DFT results

* Al2BaHg2Mg (P-3m1): PBEsol elastic stiffness constant C33 73.99 GPa, elastic stiffness constant C44 15.70 GPa, ν_VRH 0.301, isotropic aggregate V_P 3.430 km/s, transverse sound velocity v_t of the polycrystalline aggregate 1.831 km/s, θ_D from elastic constants 210.3 K
* Ti3Mo4 (R3m): PBEsol elastic stiffness constant C33 295.4 GPa, elastic stiffness constant C44 69.52 GPa, ν_VRH 0.354, isotropic aggregate V_P 5.906 km/s, transverse sound velocity v_t of the polycrystalline aggregate 2.804 km/s, θ_D from elastic constants 377.4 K
* C3Si2Ta (P6_3mc): HSE06 elastic stiffness constant C33 489.8 GPa, elastic stiffness constant C44 68.28 GPa, ν_VRH 0.273, isotropic aggregate V_P 7.631 km/s, transverse sound velocity v_t of the polycrystalline aggregate 4.261 km/s, θ_D from elastic constants 624.5 K
* Co2NbSi2 (I4/mmm): PBEsol elastic stiffness constant C33 389.7 GPa, elastic stiffness constant C44 107.7 GPa, isotropically averaged Drude plasma energy 4.259 eV, intraband plasma energy for polarisation parallel to the basal plane 3.541 eV, intraband plasma frequency ω_p (E ∥ c) 5.417 eV, directionally averaged resistivity–mean free path product 12.23 10⁻¹⁶ Ω m²
* S4Sc3 (I4/mmm): HSE06 elastic stiffness constant C33 200.7 GPa, elastic stiffness constant C44 46.99 GPa, ν_VRH 0.224, isotropic aggregate V_P 7.295 km/s, transverse sound velocity v_t of the polycrystalline aggregate 4.351 km/s, θ_D from elastic constants 532.5 K
* Al3Cu2IrY3 (P-62m): PBEsol elastic stiffness constant C33 121.5 GPa, elastic stiffness constant C44 53.39 GPa, ν_VRH 0.335, isotropic aggregate V_P 4.741 km/s, transverse sound velocity v_t of the polycrystalline aggregate 2.360 km/s, θ_D from elastic constants 296.5 K
* Ge2Ni2Sc (I4/mmm): PBEsol elastic stiffness constant C33 217.0 GPa, elastic stiffness constant C44 53.43 GPa, isotropically averaged Drude plasma energy 4.751 eV, intraband plasma energy for polarisation parallel to the basal plane 4.128 eV, intraband plasma frequency ω_p (E ∥ c) 5.800 eV, directionally averaged resistivity–mean free path product 9.283 10⁻¹⁶ Ω m²
* S3Se3Sn4Te2 (P3m1): rVV10 elastic stiffness constant C33 33.21 GPa, elastic stiffness constant C44 10.32 GPa, ν_VRH 0.329
* InTi5 (P4/mmm): PBEsol elastic stiffness constant C33 158.4 GPa, elastic stiffness constant C44 66.80 GPa, isotropically averaged Drude plasma energy 3.174 eV, intraband plasma energy for polarisation parallel to the basal plane 3.787 eV, intraband plasma frequency ω_p (E ∥ c) 1.243 eV, directionally averaged resistivity–mean free path product 12.70 10⁻¹⁶ Ω m²
* Al2HfN2 (R-3m): HSE06+D3(BJ) elastic stiffness constant C33 277.6 GPa, elastic stiffness constant C44 103.4 GPa, ν_VRH 0.246
* Au2InZr3 (P4/mmm): HSE06 elastic stiffness constant C33 186.2 GPa, elastic stiffness constant C44 75.48 GPa, ν_VRH 0.363, isotropic aggregate V_P 4.013 km/s, transverse sound velocity v_t of the polycrystalline aggregate 1.860 km/s, θ_D from elastic constants 228.6 K
* Sr4AuGa (P4/mmm): HSE06 elastic stiffness constant C33 27.81 GPa, elastic stiffness constant C44 8.85 GPa, ν_VRH 0.296, isotropic aggregate V_P 2.707 km/s, transverse sound velocity v_t of the polycrystalline aggregate 1.457 km/s, θ_D from elastic constants 144.6 K
* In2Pb2STe4 (P-3m1): rVV10 elastic stiffness constant C33 41.09 GPa, elastic stiffness constant C44 4.12 GPa, ν_VRH 0.425
* Nb3Te2 (I4/mmm): rVV10 elastic stiffness constant C33 62.48 GPa, elastic stiffness constant C44 7.96 GPa, ν_VRH 0.305
* CsRbCa2AsSb (P4mm): PBEsol elastic stiffness constant C33 29.25 GPa, elastic stiffness constant C44 6.42 GPa, ν_VRH 0.271, isotropic aggregate V_P 3.028 km/s, transverse sound velocity v_t of the polycrystalline aggregate 1.697 km/s, θ_D from elastic constants 167.5 K
* Ru2Ta (P-6m2): PBEsol elastic stiffness constant C33 513.9 GPa, elastic stiffness constant C44 33.31 GPa, isotropically averaged Drude plasma energy 5.718 eV, intraband plasma energy for polarisation parallel to the basal plane 6.498 eV, intraband plasma frequency ω_p (E ∥ c) 3.694 eV, directionally averaged resistivity–mean free path product 7.909 10⁻¹⁶ Ω m²